DFT results

Q: What does GGA-PBEsol give for the (11-20) surface of Mg7In2 (#162) (slab thickness = 5.5 Å) (remark: doubtful: the cells may differ in a second way, such as a distortion that only some of them made, so their differences needn't come from the stated change)?
A: The specific surface energy is 0.67 J/m2.